{"formula": "In3AsP2", "sg": "#44", "case": "wavelength: 670, thickness: 2000, diameter: 20, bias: 3, gap: HSE06, bands: semilocal, hole mobility: 500", "xc": "a photodiode's simulation (drift-diffusion from r²SCAN and HSE06, with an input set by hand)", "remark": "with an input set by hand", "photodiode bandwidth [GHz]": 48.53, "quantum efficiency at 670 nm [%]": 100, "bandwidth-efficiency product [GHz]": 48.53, "saturation current density [A/cm²]": 4050.9}
{"formula": "Tl2SeS", "sg": "#69", "xc": "a photodiode's simulation (drift-diffusion, with HSE06's gap and carriers and r²SCAN+rVV10's spectrum)", "photodiode bandwidth [GHz]": 2.18, "bandwidth-efficiency product [GHz]": 1.59, "saturation current density [A/cm²]": 871.3, "quantum efficiency at 850 nm [%]": 73}
{"formula": "InSbS3", "sg": "#62", "case": "wavelength: 355, thickness: 2000, diameter: 80, bias: 5, gap: HSE06, bands: semilocal", "xc": "a photodiode's simulation (drift-diffusion, with HSE06's gap and AMSET on r²SCAN's bands)", "photodiode bandwidth [GHz]": 1.86, "quantum efficiency at 355 nm [%]": 100, "bandwidth-efficiency product [GHz]": 1.86, "saturation current density [A/cm²]": 258.4}
{"formula": "CaPb4Te5", "sg": "I4/mmm", "case": "wavelength: 850, thickness: 600, diameter: 5, bias: 1.2, gap: HSE06, bands: hse06", "xc": "a photodiode's simulation (drift-diffusion, with HSE06's gap and carriers and r²SCAN+rVV10's spectrum)", "photodiode bandwidth [GHz]": 47.29, "quantum efficiency at 850 nm [%]": 100, "bandwidth-efficiency product [GHz]": 47.29, "saturation current density [A/cm²]": 32501.2}
{"formula": "BSb", "sg": "F-43m", "case": "wavelength: 266, thickness: 1000, diameter: 30, bias: 2, gap: HSE06, bands: semilocal", "xc": "a photodiode's simulation (drift-diffusion, with HSE06's gap and AMSET on r²SCAN's bands)", "photodiode bandwidth [GHz]": 36.19, "quantum efficiency at 266 nm [%]": 100, "bandwidth-efficiency product [GHz]": 36.19, "saturation current density [A/cm²]": 3841.6}
{"formula": "RbZnInAs2 (rubidium zinc indium arsenide)", "sg": "#62", "case": "wavelength: 940, thickness: 600, diameter: 5, bias: 1.2, gap: HSE06, bands: hse06", "xc": "a photodiode's simulation (drift-diffusion, with HSE06's gap and carriers and r²SCAN's spectrum)", "photodiode bandwidth [GHz]": 46.57, "quantum efficiency at 940 nm [%]": 79, "bandwidth-efficiency product [GHz]": 36.84, "saturation current density [A/cm²]": 17720.2}
{"formula": "MoO3 (molybdenum oxide)", "sg": "#4", "case": "wavelength: 355, thickness: 2000, diameter: 50, bias: 3, gap: HSE06, bands: semilocal", "xc": "a photodiode's simulation (drift-diffusion, with HSE06's gap and AMSET on r²SCAN's bands)", "photodiode bandwidth [GHz]": 1.83, "quantum efficiency at 355 nm [%]": 100, "bandwidth-efficiency product [GHz]": 1.82, "saturation current density [A/cm²]": 1316.0}
{"formula": "KLiZn2As2 (potassium lithium zinc arsenide)", "sg": "#164", "case": "wavelength: 630, thickness: 600, diameter: 10, bias: 0.5, gap: HSE06, bands: semilocal", "xc": "a photodiode's simulation (drift-diffusion, with HSE06's gap and AMSET on r²SCAN's bands)", "photodiode bandwidth [GHz]": 38.20, "quantum efficiency at 630 nm [%]": 100, "bandwidth-efficiency product [GHz]": 38.09, "saturation current density [A/cm²]": 4236.6}
{"formula": "Ba6Y2Al4O15 (barium yttrium aluminum oxide)", "sg": "#13", "xc": "a photodiode's simulation (drift-diffusion, with HSE06's gap and AMSET on r²SCAN's bands)", "photodiode bandwidth [GHz]": 1.57, "bandwidth-efficiency product [GHz]": 1.57, "saturation current density [A/cm²]": 237.9, "quantum efficiency at 193 nm [%]": 100}
{"formula": "Cd2SnSiAs4", "sg": "#82", "case": "wavelength: 850, thickness: 800, diameter: 10, bias: 2.8, gap: HSE06, bands: hse06", "xc": "a photodiode's simulation (drift-diffusion, with HSE06's gap and carriers and r²SCAN+rVV10's spectrum)", "photodiode bandwidth [GHz]": 70.37, "quantum efficiency at 850 nm [%]": 94, "bandwidth-efficiency product [GHz]": 65.84, "saturation current density [A/cm²]": 25996.3}
{"formula": "HgZnAsCl", "sg": "#33", "case": "wavelength: 355, thickness: 2000, diameter: 80, bias: 5, gap: HSE06, bands: semilocal", "xc": "a photodiode's simulation (drift-diffusion, with HSE06's gap and AMSET on r²SCAN's bands)", "photodiode bandwidth [GHz]": 3.29, "quantum efficiency at 355 nm [%]": 100, "bandwidth-efficiency product [GHz]": 3.29, "saturation current density [A/cm²]": 228.8}
{"formula": "SrNdGaGeO6", "sg": "#2", "case": "wavelength: 248, thickness: 2000, diameter: 50, bias: 3, gap: HSE06, bands: semilocal", "xc": "a photodiode's simulation (drift-diffusion, with HSE06's gap and AMSET on r²SCAN's bands)", "photodiode bandwidth [GHz]": 6.37, "quantum efficiency at 248 nm [%]": 100, "bandwidth-efficiency product [GHz]": 6.37, "saturation current density [A/cm²]": 902.7}
{"formula": "Ca2ScIn2GaO8", "sg": "#11", "case": "wavelength: 193, thickness: 2000, diameter: 80, bias: 5, gap: HSE06, bands: semilocal", "xc": "a photodiode's simulation (drift-diffusion, with HSE06's gap and AMSET on r²SCAN's bands)", "photodiode bandwidth [GHz]": 6.19, "quantum efficiency at 193 nm [%]": 100, "bandwidth-efficiency product [GHz]": 6.19, "saturation current density [A/cm²]": 753.4}
{"formula": "hexagonal BaAl2O4", "sg": "P63", "case": "wavelength: 160, thickness: 2000, diameter: 50, bias: 3, gap: HSE06, bands: semilocal", "xc": "a photodiode's simulation (drift-diffusion, with HSE06's gap and AMSET on r²SCAN's bands)", "remark": "without piezoelectric scattering", "photodiode bandwidth [GHz]": 1.37, "bandwidth-efficiency product [GHz]": 1.37, "saturation current density [A/cm²]": 122.8}
{"formula": "SrBi2Se4 (strontium bismuth selenide)", "sg": "#166", "xc": "a photodiode's simulation (drift-diffusion, with HSE06's gap and carriers and r²SCAN+rVV10's spectrum)", "photodiode bandwidth [GHz]": 4.39, "bandwidth-efficiency product [GHz]": 3.97, "saturation current density [A/cm²]": 1024.0, "quantum efficiency at 850 nm [%]": 91}
{"formula": "IrP2 (iridium phosphide)", "sg": "#43", "case": "wavelength: 630, thickness: 600, diameter: 10, bias: 0.5, gap: HSE06, bands: semilocal", "xc": "a photodiode's simulation (drift-diffusion, with HSE06's gap and AMSET on r²SCAN's bands)", "photodiode bandwidth [GHz]": 18.81, "quantum efficiency at 630 nm [%]": 56, "bandwidth-efficiency product [GHz]": 10.44}